1. non-crystalline In–Ga–Zn oxide with [In]:[Ga]:[Zn] = 2:1:3, O atom (bonded to 2 In and 1 Zn; 3.06 Å from the defect) at an O vacancy holding one H (charge -1; as H on metal; the missing O was bonded to 1 In and 2 Zn; nearest metals Zn at 1.2 Å, In at 1.8 Å, Zn at 2.0 Å, Zn at 3.2 Å and Zn at 3.3 Å): LAK on r2SCAN geometries (remark: such values missed their lab check; a learned potential made the glass; it may ionize in a larger cell; metals trap two of the electrons, and in HSE06 such forms are almost never as stable as charge +1) C_Q (e²qQ/h) of ¹⁷O 4.76 MHz
2. amorphous GaZnO_x (Ga/Zn = 5/1), O atom (bonded to 3 Ga at 1.84 to 1.92 Å), defect-free quenched configuration #8: DFT (r2SCAN) (remark: such values missed their lab check; a learned potential made the glass) C_Q (e²qQ/h) of ¹⁷O 5.16 MHz, EFG tensor asymmetry 0.44
3. amorphous InZnO_x (In/Zn = 1/1), O atom (neighbours Zn at 1.95 Å (which has 4 O), Zn at 1.96 Å (4 O), In at 2.10 Å (3 O), In at 2.51 Å (5 O); 2.86 Å from the defect) at an O vacancy (charge 0; the missing O was bonded to 1 In and 2 Zn; nearest metals In at 1.2 Å, Zn at 1.8 Å, Zn at 1.8 Å, In at 3.4 Å and Zn at 3.5 Å): LAK on r2SCAN geometries (remark: such values missed their lab check; a learned potential made the glass; the sign means little, as η is near 1) C_Q (e²qQ/h) of ¹⁷O -2.20 MHz, EFG tensor asymmetry 0.98
4. non-crystalline In–Ga–Zn oxide with [In]:[Ga]:[Zn] = 5:1:6, O atom (bonded to 3 In and 1 Zn; 3.96 Å from the defect) at interstitial H (charge +1; as a hydroxyl; nearest metals Zn at 2.2 Å, In at 2.5 Å, Zn at 2.5 Å, In at 2.5 Å and In at 2.6 Å): LAK on r2SCAN geometries (remark: such values missed their lab check; a learned potential made the glass) C_Q (e²qQ/h) of ¹⁷O 1.80 MHz
5. amorphous In-Ga-Zn oxide (In:Ga:Zn = 4:1:1), O atom (bonded to 3 In, 1 Ga and 1 Zn; to 3 In and 1 Ga without the defect; 2.82 Å from the defect) at an O vacancy holding one H (charge -1; as H on metal; the missing O was bonded to 3 In and 1 Zn; nearest metals In at 1.9 Å, Zn at 2.2 Å, In at 2.3 Å, In at 2.5 Å and Ga at 3.2 Å): HSE06 on r2SCAN geometries (remark: such values missed their lab check; a learned potential made the glass; it may ionize in a larger cell; metals trap two of the electrons, and in HSE06 such forms are almost never as stable as charge +1) C_Q (e²qQ/h) of ¹⁷O -1.94 MHz
6. amorphous In-Ga-Zn oxide (In:Ga:Zn = 2:1:2), O atom (of a hydroxyl; neighbours In at 2.10 Å (which has 5 O), In at 2.20 Å (6 O); H at 1.008 Å; 1.01 Å from the defect) at interstitial H (charge +1; as a hydroxyl; nearest metals Zn at 2.5 Å, In at 2.6 Å, In at 2.7 Å, Zn at 2.9 Å and In at 3.1 Å): DFT (r2SCAN) (remark: such values missed their lab check; a learned potential made the glass) C_Q (e²qQ/h) of ¹⁷O 6.54 MHz, EFG tensor asymmetry 0.36
7. non-crystalline In–Ga–Zn oxide with [In]:[Ga]:[Zn] = 2:1:1, O atom (bonded to 3 In; 3.47 Å from the defect) at an O vacancy with one H 2.6 Å away (charge -1; as H on metal; the missing O was bonded to 2 In and 2 Zn; the metals nearest to the vacant site are Zn at 1.6 Å, In at 1.9 Å, In at 2.1 Å, Zn at 2.5 Å and Zn at 3.5 Å): HSE06 on r2SCAN geometries (remark: such values missed their lab check; a learned potential made the glass; metals trap two of the electrons, and in HSE06 such forms are almost never as stable as charge +1) C_Q (e²qQ/h) of ¹⁷O 4.51 MHz
8. amorphous Ga-Zn oxide (Ga:Zn = 1:2), O atom (bonded to 1 Ga and 2 Zn at 1.82 to 1.95 Å), defect-free, quenched sample 3: HSE06 on r2SCAN geometries (remark: such values missed their lab check; a learned potential made the glass) C_Q (e²qQ/h) of ¹⁷O 5.58 MHz